Simulation summary

crystal & space group & case & theory & remark & result \\
\hline
Fe substituting for In, with H added, near the a-HfO₂/a-In₂O₃ interface & - & 3.0 Å into the amorphous In2O3 from interface 1 & hybrid DFT (HSE06) & one site in one model & net spin moment, q = +1 5 μ_B; max. Hirshfeld spin per atom (Fe, q = +1) 4.23 μ_B \\
gas-phase ligand-exchange reaction ScH₂Br + SiH₄ → ScH₃ + SiH₃Br & - & - & collision-limit rate theory on ωB97M-V//ωB97X-D3(BJ) & not checked against measurements; no saddle was found, and the real rate may be far lower & log10 k∞ at 100 °C (upper limit, k∞ in cm³ molecule⁻¹ s⁻¹) -29.6; log10 k∞ at 200 °C (upper limit, k∞ in cm³ molecule⁻¹ s⁻¹) -25.3; log10 k∞ at 300 °C (upper limit, k∞ in cm³ molecule⁻¹ s⁻¹) -22.5; log10 k∞ at 400 °C (upper limit, k∞ in cm³ molecule⁻¹ s⁻¹) -20.5 \\
amorphous Ga-Zn oxide (Ga:Zn = 5:1) & - & O atom (bonded to 2 Ga and 1 Zn; 3.39 Å from the defect) at an O vacancy holding two H (charge 0; as two H on metals; the missing O was bonded to 3 Ga; nearest metals Ga at 1.9 Å, Ga at 2.1 Å, Ga at 2.6 Å, Ga at 3.0 Å and Ga at 3.4 Å) & HSE06 on r2SCAN geometries & such values missed their lab check; a learned potential made the glass & NQCC C_Q for ¹⁷O 4.78 MHz \\
GaN & - & (As_N–Fᵢ) defect complex, charge 0, spin 1/2, about Cs symmetry, nucleus: F with 3 Ga at 2.04 to 2.15 Å and 1 As at 2.15 Å, part of the defect, 2.15 Å from the atom with the most spin & hybrid DFT (HSE06) & this charge is never the stable one; in a test radical the isotropic part was over 25% off the all-electron value & Fermi contact hyperfine constant for ¹⁹F 523 MHz; ¹⁹F dipolar hyperfine coupling T (A∥ = A_iso + 2T) 236 MHz \\
amorphous In-Ga-Zn oxide (In:Ga:Zn = 1:4:1) & - & O atom (bonded to 2 In and 2 Ga; 3.41 Å from the defect) at interstitial H (charge -1; as a hydroxyl; nearest metals Zn at 2.3 Å, Ga at 2.3 Å, In at 2.5 Å, Ga at 2.8 Å and Ga at 3.0 Å) & HSE06 on r2SCAN geometries & such values missed their lab check; a learned potential made the glass; metals trap two of the electrons, and in HSE06 such forms are almost never as stable as charge +1 & NQCC C_Q for ¹⁷O 3.92 MHz \\
alpha-Al₂O₃ & R-3c & (C_Al–Ga_Al) defect complex, charge 0, spin 1/2, about C1 symmetry, nucleus: Ga with 6 O at 1.79 to 2.23 Å, part of the defect, 3.18 Å from the atom with the most spin & PBEsol on HSE06 geometries & this charge is never the stable one; the sign means little, as η is near 1 & ⁶⁹Ga quadrupolar coupling constant CQ -28.1 MHz \\
arsenic vacancy (V_As) in the vicinity of the Al₂O₃/In₀.₅Ga₀.₅As(110) interface & - & 5.0 Å into the In0.5Ga0.5As from interface 1, the upper (110) face of In0.5Ga0.5As against Al2O3, at a site bonded to 2 Ga + 2 In, Fermi level at the VBM of In0.5Ga0.5As, against grey As & hybrid DFT (HSE06) & one site in one model; includes a wider rearrangement of the stack; not checked against measurements & E^f (q = +1) 2.24 eV; E^f (q = -1) 3.25 eV \\
ZnTe (F-43m) with Al on 3.12% of the Zn sites (5.6×10²⁰ cm⁻³) & - & periodic array of neutral dopants, at the undoped r2SCAN+rVV10 lattice, no spin-orbit coupling & DFT (r2SCAN) & not checked against measurements & EF relative to the CB edge (undoped host, rigid bands, equal number of added electrons) 0.576 eV; DOS(EF) of the pristine host under equivalent rigid-band electron doping 3.6e+21 per eV per cm³ \\